First-principles data

Formula	Symmetry	Functional	Formation energy per atom [eV per atom]
MgTaSn	#129	r2SCAN meta-GGA	-0.12